Computed values

| crystal | symmetry | measured | functional | remark | formation energy [eV/atom] |
|---|---|---|---|---|---|
| Fe5Co2Ni | I4/mmm | - | r2SCAN | - | -0.1 |
| Sn4ZrSTe9 | #8 | - | r2SCAN+rVV10 | - | -0.4 |
| SiSe2 | #14 | SiSe2 (phase not stated): formation enthalpy -177.6 kJ/mol (single crystal, 298.15 K, fluorine combustion calorimetry) | HSE06+D3(BJ) | doubtful: it includes the strain energy of another functional's geometry | -0.5 |
| In2Al4P3Bi3 | P3m1 | - | r2SCAN+D4 | doubtful: it includes the strain energy of another functional's geometry | -0.2 |
| BaCa5ZrO8 | Immm | - | r2SCAN | - | -3.3 |
| SrRh4P3 | P4/mmm | - | MACE-MPA-0 (machine-learned potential) | - | -0.9 |
| AgHg2InS4 | #8 | - | r2SCAN | - | -0.4 |
| Ta2NbWSe8 | #25 | - | HSE06 | doubtful: it includes the strain energy of another functional's geometry | -0.9 |
| Mg2ScPt9 | #166 | - | MACE-MPA-0 (machine-learned potential) | - | -0.5 |
| Ti5In | #65 | - | r2SCAN | - | -0.1 |
| Ag4SeF2 | #10 | - | PBEsol | - | -0.5 |
| Ti3V3MoFe | R-3 | - | MACE-MPA-0 (machine-learned potential) | doubtful: it relaxed to a cell whose proportions differ from the given one's by over 8% | 0.0 |
| SbRhF6 | #148 | - | PBEsol | - | -1.9 |
| SrPdP | #194 | - | PBEsol | - | -1.0 |
| Cu2SiS2Te | Imm2 | - | HSE06 | - | -0.4 |
| Sc4Ag4Te7Se | #160 | - | r2SCAN | doubtful: it includes the strain energy of another functional's geometry | -0.9 |
| Cd3CaO4 | #65 | - | PBEsol | - | -1.6 |
| KBrI6 | C2/m | - | BEEF-vdW | doubtful: it includes the strain energy of another functional's geometry | -0.7 |
| CsSnI3 | Cmcm | - | PBEsol | - | -1.1 |
| Pd3CuIn2 | #156 | - | PBEsol | - | -0.1 |
| CuAlSe2 | #31 | - | WC | - | -0.5 |
| RuCuAl3 | I4mm | - | HSE06 | doubtful: it includes the strain energy of another functional's geometry | -0.5 |
| CoNi3Ag4 | #160 | - | N12 | doubtful: it includes the strain energy of another functional's geometry | 0.3 |
| Hf5SSe4Te5 | #156 | - | HSE06 | doubtful: it includes the strain energy of another functional's geometry | -1.3 |